Simulation summary

r²SCAN run on tetragonal Co₃MoTi₄ in P4/mmm finished: ΔEf = -0.3 eV atom⁻¹
r²SCAN run on BaSrScO4 in I4mm finished: ΔEf = -3.0 eV atom⁻¹
r²SCAN run on orthorhombic Zn₂FeLa₅ in Pbam finished: ΔEf = -0.1 eV atom⁻¹
r²SCAN run on tetragonal Zn₂Ru₂Cr in I4/mmm finished: ΔEf = 0.0 eV atom⁻¹
r2SCAN+rVV10 run on USe2Br2 in C2/m finished: ΔEf = -1.3 eV atom⁻¹
r²SCAN run on triclinic Mo₅W₂V₂ in P-1 finished: ΔEf = -0.1 eV atom⁻¹
r²SCAN run on orthorhombic NiCoSc₃ in Pmmn finished: ΔEf = -0.2 eV atom⁻¹
r2SCAN+rVV10 run on Ag3HfS4 in P-43m finished: ΔEf = -0.5 eV atom⁻¹